First-principles data

rutile-structured TiO2 with 1 neodymium substituted for titanium and 1 interstitially incorporated hydrogen per 16 formula units, lowest-energy arrangement identified, zero stress, space group P1, ideal rutile cell setting with a ≤ b by PBEsol on r²SCAN+rVV10 geometries (remark: this method missed its lab check; the rutile cell is partly reconstructed; the rutile cell can't hold a distortion that may lower it) -> clamped-ion permittivity ε∞,a 6.82, relative permittivity at optical frequencies for E ∥ b 6.79, optical dielectric constant along the c axis 7.93
rutile TiO2 with 4 Ti replaced by V, plus 1 Ti vacancy, per 16 formula units, lowest-energy arrangement identified, zero stress, space group C2, ideal rutile cell setting with a ≤ b by PBEsol on r²SCAN+rVV10 geometries (remark: this method missed its lab check) -> clamped-ion permittivity ε∞,a 7.47, relative permittivity at optical frequencies for E ∥ b 7.47, optical dielectric constant along the c axis 8.15
perovskite (BaTiO3)_8 containing 2 Ba-site Na and 2 Ti-site Ta, stress-free SQS, one configuration, sp. gr. Cm, pseudocubic c ≥ b ≥ a by LDA (remark: the same calculation in PBEsol on the r2SCAN+rVV10 structure missed its lab check) -> clamped-ion permittivity ε∞,a 5.97, relative permittivity at optical frequencies for E ∥ b 5.97, optical dielectric constant along the c axis 5.68
perovskite (SrTiO3)_8 containing 4 Sr-site Ca and 4 Ti-site Zr, SQS, no configurational averaging, zero stress, space group: P1, pseudocubic axes: a ≤ b ≤ c by PBEsol on r²SCAN+rVV10 geometries (remark: this method missed its lab check) -> clamped-ion permittivity ε∞,a 5.28, relative permittivity at optical frequencies for E ∥ b 5.21, optical dielectric constant along the c axis 5.20
perovskite (SrZrO3)_8 containing 1 Zr-site Ga and 1 O-site F, zero-stress geometry in P1, lowest-energy atomic arrangement found, axes chosen so that apc ≤ bpc ≤ cpc by PBEsol on r²SCAN+rVV10 geometries (remark: this method missed its lab check) -> clamped-ion permittivity ε∞,a 4.56, relative permittivity at optical frequencies for E ∥ b 4.57, optical dielectric constant along the c axis 4.47
perovskite CaTiO3 with 1 Sr for Ca and 1 Zr for Ti in 8 formula units, one quasi-random cell, stress-free, space group P1, pseudocubic axes a ≤ b ≤ c by GGA-PBEsol (remark: the same calculation in PBEsol on the r2SCAN+rVV10 structure missed its lab check) -> clamped-ion permittivity ε∞,a 5.91, relative permittivity at optical frequencies for E ∥ b 5.87, optical dielectric constant along the c axis 5.84
rutile-structured TiO2 with 1 strontium substituted for titanium and 1 missing oxygen atom per 12 formula units, lowest-energy arrangement identified, zero stress, space group P1, ideal rutile cell setting with a ≤ b by PBEsol on r²SCAN+rVV10 geometries (remark: this method missed its lab check; the rutile cell is probably only metastable; the rutile cell is partly reconstructed; the rutile cell can't hold a distortion that may lower it) -> clamped-ion permittivity ε∞,a 6.19, relative permittivity at optical frequencies for E ∥ b 6.35, optical dielectric constant along the c axis 6.71